{"compound": "MnPt2B (manganese platinum boride)", "space_group": "C2/m, no. 12", "method": "DFT (PBE)", "atomic volume [Å³ per atom]": 13.3}
{"compound": "Li6GaSi (lithium gallium silicide)", "space_group": "R3m, no. 160", "method": "r2SCAN meta-GGA", "atomic volume [Å³ per atom]": 15.2}
{"compound": "Ba2PI2", "space_group": "C2/m, no. 12", "method": "r2SCAN+rVV10", "ΔEf [eV atom⁻¹]": -1.74}
{"compound": "thallium tantalum selenide (Tl3TaSe4)", "space_group": "I-43m, no. 217", "method": "HSE06 hybrid DFT", "ΔEf [eV atom⁻¹]": -0.68}